Calculated properties

a free-standing (001) film of 6 cation layers cut from tetragonal (P42/nmc) HfO2, indexed on a 3.6 × 3.6 × 5.2 Å cell, with 2 NH3 taken up on each face per 25 Å² cell
functional: r²SCAN+rVV10
remark: not checked against measurements; it may have no barrier to the lower form; only metastable
effective coordination number (ECoN) of cation layer 1, counted from the surface (average of the two surfaces): 5.6
effective coordination number (ECoN) of cation layer 2, counted from the surface (average of the two surfaces): 6.2
effective coordination number (ECoN) of cation layer 3, counted from the surface (average of the two surfaces): 6.5